First-principles data

1. A15 Nb3Al [No. 223], cobalt replacing niobium, on 1 of 24 sublattice sites: GAM average DOS within approximately ±0.4 eV of the Fermi level 1.204 states/eV per atom
2. In3Ga2PSb4 [No. 44], tin replacing antimony (site 1 of 4), on 1 of 12 sublattice sites: WC average DOS within approximately ±0.4 eV of the Fermi level 0.194 states/eV per atom
3. ordered WGe0.2Si1.8 [No. 107]: r2SCAN+SOC average DOS within approximately ±0.4 eV of the Fermi level 0.112 states/eV per atom
4. Ti2GaN [P63/mmc]: MS0 average DOS within approximately ±0.4 eV of the Fermi level 0.402 states/eV per atom
5. BaGa4Al3 [No. 123], tin replacing aluminum (8-fold site), on 1 of 12 sublattice sites: rev-vdW-DF2 average DOS within approximately ±0.4 eV of the Fermi level 0.290 states/eV per atom
6. Hf2ZrC2 [No. 166], nitrogen replacing carbon, on 1 of 14 sublattice sites: optB86b-vdW average DOS within approximately ±0.4 eV of the Fermi level 0.499 states/eV per atom
7. Ti3Nb13 [Amm2], Hf substituting for Nb (site 2 of 7), 7.69% Hf: HSE06 hybrid DFT average DOS within approximately ±0.4 eV of the Fermi level 1.096 states/eV per atom
8. AlB2-type MoB2, fluorine replacing boron, on 1 of 16 sublattice sites: r2SCAN+SOC average DOS within approximately ±0.4 eV of the Fermi level 0.427 states/eV per atom
9. Y2CuZnAs2O2 [No. 115], neutral zinc vacancy, simulation box of 32 atoms: r2SCAN-L average DOS within approximately ±0.4 eV of the Fermi level 0.312 states/eV per atom
10. Ti2VIr2CoAl2 [P-4m2], Ge substituting for Al, 1 in 8: r2SCAN meta-GGA average DOS within approximately ±0.4 eV of the Fermi level 0.227 states/eV per atom, spin polarization near the Fermi level 34.33 %, total magnetization of the cell 16.98 μB, largest atomic spin magnetic moment 2.270 μB
11. HfPdIn2 [No. 123], neutral hafnium self-interstitial, simulation box of 32 atoms: WC average DOS within approximately ±0.4 eV of the Fermi level 0.477 states/eV per atom
12. Fe3Sn [No. 194], nickel replacing iron, on 1 of 18 sublattice sites: DFT (PBEsol) average DOS within approximately ±0.4 eV of the Fermi level 0.805 states/eV per atom, spin polarization near the Fermi level -30.05 %, total magnetization of the cell 37.5 μB, largest atomic spin magnetic moment 2.248 μB